1. single Se atom on a pristine freestanding 1H-MoS2 monolayer: r2SCAN+rVV10 (remark: barely checked against measurements) binding energy at the most stable site (relative to the free atom, positive if bound) 1.51 eV
2. TiAlN2 (I41/amd), Ga on N's site, an ordered alloy: r²SCAN Bader charge on Ga -1.88 e, local magnetic moment on Ga 0 μB, trace of the relaxation volume tensor 15.8 Å³, shortest Ga-Al interatomic distance 2.23 Å, shortest Ga-Ti interatomic distance 2.23 Å
3. elementary step HCOOH* → HCO* + OH* over Rh(211) in the presence of 9.4 preadsorbed CO species per nm², 1.07 nm² cell: rev-vdW-DF2 (remark: this method missed its lab check on clean surfaces' barriers) activation energy (E_a) relative to the adsorbed reactant state 1.77 eV, reverse E_a relative to isolated adsorbed products 1.31 eV, transition-state energy referenced to the vapour-phase reactant 1.01 eV, difference in gas-referenced transition-state energy between the covered and clean surfaces (covered − clean) 1.36 eV
4. S on O's site near the interface of amorphous HfO2 on monolayer WS2, 1.3 Å into the amorphous HfO2 from interface 1, at a site bonded to 3 Hf: r2SCAN+rVV10 (remark: one site in one model; includes a wider rearrangement of the stack; the same calculation in HSE06 missed its lab check) ε(+2/0) − E_VBM (monolayer WS2) 0.36 eV